Computed values

| crystal | space group | system | method | remark | mean electron effective mass [electron masses] |
|---|---|---|---|---|---|
| ordered Ta0.5Nb0.5N | Imm2 | -3% isotropic strain within the (001) plane | vdW-DF2 | doubtful: the gap is so narrow that the bands may be inverted | 0.44 |
| TlZn2I5 (thallium zinc iodide) | C2 | same cell size and shape as CsZn2I5 | PBEsol | doubtful | 0.63 |